{"compound": "homogeneous gas-phase protolytic reaction between ReCl₅ and H₂O₂ producing Re(OOH)Cl₄ and HCl", "method": "CCSD(T)//ωB97X-D3(BJ)", "remark": "the same calculation in ωB97M-V missed its lab check on activation energies; strong spin-orbit coupling is left out; its basis overbinds saddles with such heavy atoms, so the barrier is probably too low", "activation enthalpy at 298 K (from separated reactants, triplet path) [kJ/mol]": 10.2}
{"compound": "MoH₂Cl₂ + BH₃ → MoH₃Cl + BH₂Cl (gas-phase ligand exchange)", "method": "PW6B95-D3(BJ)//ωB97X-D3(BJ)", "remark": "not checked against measurements; the saddle lies below the separated products", "activation enthalpy at 298 K (from separated reactants, triplet path) [kJ/mol]": -37.6}
{"compound": "the gas-phase protolysis RhF6 + CH3CH(CH3)OH → Rh(CH3CH(CH3)O)F5 + HF", "method": "ωB97M-V//ωB97X-D3(BJ)", "remark": "this method missed its lab check on activation energies; spin-contaminated; part of the path wasn't followed, so the barrier may be higher", "activation enthalpy at 298 K (from separated reactants, doublet path) [kJ/mol]": -1.0}
{"compound": "homogeneous gas-phase protolytic reaction between TiI₄ and CH₃SH producing Ti(CH₃S)I₃ and HI", "method": "CCSD(T)//ωB97X-D3(BJ)", "remark": "the same calculation in ωB97M-V missed its lab check on activation energies; its basis overbinds saddles with such heavy atoms, so the barrier is probably too low", "activation enthalpy at 298 K (from separated reactants, singlet path) [kJ/mol]": 76.1}
{"compound": "abstraction WO₂Cl₂(g) + GeH₃(g) → WO₂Cl(g) + GeH₃Cl(g)", "method": "ωB97M-V//ωB97X-D3(BJ)", "remark": "this method missed its lab check on activation energies; the saddle lies below the separated products; strong spin-orbit coupling is left out", "activation enthalpy at 298 K (from separated reactants, doublet path) [kJ/mol]": 10.5}
{"compound": "gas-phase oxidative addition of CH₃CH₂I to RhCl₃ to form Rh(C₂H₅)Cl₃I", "method": "PBE0-D3(BJ)//ωB97X-D3(BJ)", "remark": "the same calculation in ωB97M-V missed its lab check on activation energies; a ground state's spin is unsure; backside and radical paths weren't searched", "activation enthalpy at 298 K (from separated reactants, triplet path) [kJ/mol]": 6.7}
{"compound": "homogeneous gas-phase protolytic reaction between SiBr₂I₂ and HI producing SiBrI₃ and HBr", "method": "CCSD(T)//ωB97X-D3(BJ)", "remark": "the same calculation in ωB97M-V missed its lab check on activation energies; its basis overbinds saddles with such heavy atoms, so the barrier is probably too low", "activation enthalpy at 298 K (from separated reactants, singlet path) [kJ/mol]": 170.6}
{"compound": "gas-phase ligand swap Sn(N(CH₃)₂)4 + SiH₂Cl₂ → Sn(N(CH₃)₂)3Cl + SiH₂ClN(CH₃)₂", "method": "ωB97M-V//ωB97X-D3(BJ)", "remark": "not checked against measurements; part of the path wasn't followed, so the barrier may be higher; a lower saddle may exist", "activation enthalpy at 298 K (from separated reactants, singlet path) [kJ/mol]": -10.0}